DFT results

We ran GGA-PBEsol on P substituting for C (site 2 of 4) in SnSi5C6 (R3) (1 in 24) and found that its substitution energy is 2.0 eV.

When the point defect Ti_Fe in monoclinic magnesium ferrite (P2/m) (1 in 8) is calculated with HSE (remark: doubtful: it includes the strain energy of another functional's geometry), the substitution energy is -3.9 eV.

We ran PET-OMat-S (machine-learned potential) on the point defect Cu_Pt in monoclinic Ba1 P2 Pt1 (P2/m) (1 in 8) and found that its substitution energy is 1.6 eV.

When W substituting for Cr in C11b Cr2Al (I4/mmm) (1 in 18) is calculated with GGA-PBEsol, the substitution energy is 0.5 eV.

When the point defect In_Ge in monoclinic Br2 F1 Ge1 Rb1 (P2₁/m) (1 in 6) is calculated with r²SCAN, the substitution energy is 0.1 eV.

When the point defect Cu_Co in cubic Co1 Mn7 (Fm3̄m) (1 in 4) is calculated with PET-OMat-S (machine-learned potential), the substitution energy is 0.9 eV.

We ran GGA-PBEsol on the point defect Mn_Ru (site 2 of 2) in orthorhombic Ru2 Si1 (Pnma) (1 in 16) (remark: doubtful: the reference from which the result counts may be unsound) and found that its substitution energy is 0.2 eV.

When the point defect Hf_In in CuAu-ordered copper indium sulfide (P4̄m2) (1 in 8) is calculated with rMS-RPBEl (remark: doubtful: it includes the strain energy of another functional's geometry), the substitution energy is -1.1 eV.

We ran optPBE-vdW on Hg substituting for Au in Sr2AuGa4Ge3 (P-4m2) (1 in 4) (remark: doubtful: it includes the strain energy of another functional's geometry) and found that its substitution energy is 0.8 eV.

When Bi substituting for Nb in NbIr (P4/mmm) (1 in 16) is calculated with r²SCAN, the substitution energy is 2.3 eV.

When Ni substituting for Cu in CuSnSb (F-43m) (1 in 8) is calculated with r2SCAN+rVV10 (remark: doubtful), the substitution energy is -0.5 eV.

When the point defect Te_Se (site 7 of 7) in trigonal ordered Sn₀.₇₅Ge₀.₂₅S₀.₂₅Se₁.₇₅ (P3m1) (1 in 28) is calculated with DFT-LDA (remark: doubtful: it includes the strain energy of another functional's geometry), the substitution energy is 0.6 eV.